Formula	Symmetry	Method	Energy of formation [eV per atom]
Be8BCl3F16	P6/m	r²SCAN	-3.14